Computed values

formula & system & theory & remark & result \\
\hline
hydrogen-covered silicon (001)-2×1 surface containing nonrebonded SB steps & reaction SiHCl3(g) + H* → SiHCl2* + HCl(g) (exchange with a surface group; the two bonds swap partners) at a surface Si atom at a step's edge, in-plane supercell area 4.73 nm² & transition-state theory on rev-vdW-DF2//r2SCAN+rVV10 & not checked against measurements & log10 of the reaction rate per free site in s⁻¹ from the gas at 1 Torr and 400 °C -12.9; log10 of the reaction rate per free site in s⁻¹ from the gas at 1 Torr and 600 °C -9.5; log10 of the reaction rate per free site in s⁻¹ from the gas at 1 Torr and 800 °C -7.2; log10 of the reaction rate per free site in s⁻¹ from the gas at 1 Torr and 1000 °C -5.7; log10 of the rate constant in s⁻¹ from the adsorbed state at 400 °C -3.8; log10 of the rate constant in s⁻¹ from the adsorbed state at 600 °C 0.0 \\
SiO2(101) surface (α-cristobalite) bearing 4.9 OH/nm² as single silanols & reaction O-SiCl3* + H2O → O-SiCl2(OH)* + HCl (co-reactant's ligand exchange; following O-H* + SiCl4 → O-SiCl3* + HCl; the grafted Si is bonded to one O of the surface), in-plane supercell area 1.63 nm² & transition-state theory on ωB97M-V//r2SCAN+rVV10 & r2SCAN+rVV10 missed its lab check on barriers; a higher saddle may lie on the way & log10 of the reaction rate per free site in s⁻¹ from the gas at 1 Torr and 100 °C -1.0; log10 of the reaction rate per free site in s⁻¹ from the gas at 1 Torr and 200 °C -0.8; log10 of the reaction rate per free site in s⁻¹ from the gas at 1 Torr and 300 °C -0.6; log10 of the reaction rate per free site in s⁻¹ from the gas at 1 Torr and 400 °C -0.5; log10 of the rate constant in s⁻¹ from the adsorbed state at 100 °C 1.6; log10 of the rate constant in s⁻¹ from the adsorbed state at 200 °C 3.5 \\
β-Si3N4(0001) (NH2: 6.0 nm⁻², NH: 6.0 nm⁻²) & etch step (*N)2(*NH)SiCl + HF(g) → (*N)2(*NH)SiF + HCl(g) (HF replacing Cl), A_cell = 1.50 nm² & transition-state theory on rev-vdW-DF2//r2SCAN+rVV10 & r2SCAN+rVV10 missed its lab check on barriers & log10 of the reaction rate per free site in s⁻¹ from the gas phase at 1 Torr and 25 °C -11.5; log10 of the reaction rate per free site in s⁻¹ from the gas phase at 1 Torr and 250 °C -5.1; log10 of the reaction rate per free site in s⁻¹ from the gas phase at 1 Torr and 600 °C -1.7; log10 of the rate constant in s⁻¹ for reaction from the adsorbed state at 25 °C -9.4; log10 of the rate constant in s⁻¹ for reaction from the adsorbed state at 250 °C 0.1; log10 of the rate constant in s⁻¹ for reaction from the adsorbed state at 600 °C 5.2 \\
H-covered Si(001)-2×1 & reaction SiHCl3(g) + H* → SiHCl2* + HCl(g) (exchange with a surface group; the two bonds swap partners) at a surface Ge atom next to Ge, 2.36 nm² cell & transition-state theory on ωB97M-V//r2SCAN+rVV10 with a CCSD(T) cluster correction & not checked against measurements & log10 of the reaction rate per free site in s⁻¹ from the gas at 1 Torr and 400 °C -10.7; log10 of the reaction rate per free site in s⁻¹ from the gas at 1 Torr and 600 °C -7.6; log10 of the reaction rate per free site in s⁻¹ from the gas at 1 Torr and 800 °C -5.7; log10 of the reaction rate per free site in s⁻¹ from the gas at 1 Torr and 1000 °C -4.3; log10 of the rate constant in s⁻¹ from the adsorbed state at 400 °C -2.2; log10 of the rate constant in s⁻¹ from the adsorbed state at 600 °C 1.3 \\
clean Ge(001)-2×1 & reaction Si2H6(g) → SiH3* + SiH3* (dissociative adsorption; the two halves go to the two atoms of one dimer) at whichever two nearby dimer atoms give the lowest path (bare Ge and bare Ge), 2.56 nm² cell & transition-state theory on RPBE//r2SCAN+rVV10 & r2SCAN+rVV10 missed its lab check on barriers; a lower path may exist & log10 of the reaction rate per free site in s⁻¹ from the gas at 1 Torr and 300 °C -8.0; log10 of the reaction rate per free site in s⁻¹ from the gas at 1 Torr and 400 °C -6.5; log10 of the reaction rate per free site in s⁻¹ from the gas at 1 Torr and 500 °C -5.3 \\